{"formula": "calcium titanium tin oxide Ca4TiSn3O12", "sg": "#2", "xc": "hybrid DFT (HSE06)", "calculated E_gap [eV]": 4.97}
{"formula": "rubidium thallium palladium chloride Rb2TlPdCl5", "sg": "#65", "xc": "DFT (r2SCAN)", "magnetic moment per atom [μB/atom]": 0.00}
{"formula": "CdInIrS4", "sg": "Imma", "xc": "DFT (r2SCAN)", "density [g/cm3]": 6.17, "energy above the convex hull of competing phases [meV atom⁻¹]": 13, "cohesive energy (E_coh) [eV per atom]": 3.89}
{"formula": "hafnium manganese tin arsenide HfMn6Sn4As2", "sg": "#191", "xc": "DFT (r2SCAN)", "atomic volume [Å^3/atom]": 18.3}
{"formula": "ZnBe2CrN4", "sg": "Pmn21", "xc": "G0W0 from r²SCAN", "G0W0-corrected r2SCAN minimum direct band gap [eV]": 2.64, "difference between the direct and fundamental band gaps (G0W0 from r2SCAN) [eV]": 0.14}
{"formula": "potassium nickel chloride KNiCl3", "sg": "#185", "xc": "r²SCAN+U+rVV10", "maximum on-site magnetic moment [Bohr magnetons]": 1.67, "saturation magnetic polarisation J_s [T]": 0.00, "min(E_non-FM) − E_FM [meV per magnetic atom]": -6}
{"formula": "rubidium gold oxide RbAuO2", "sg": "#63", "xc": "hybrid DFT (HSE06)", "calculated E_gap [eV]": 3.30}
{"formula": "potassium palladium phosphide K2PdP2", "sg": "#63", "case": "spin polarization neglected", "xc": "DFT (r2SCAN)", "density [g/cm3]": 3.03, "cohesive energy (E_coh) [eV per atom]": 2.94, "DOS at the Fermi level [per eV per atom]": 0.58, "observed": "K2PdP2 (K2PdAs2 type, Cmcm): density 3.142 g/cm³ (X-ray)"}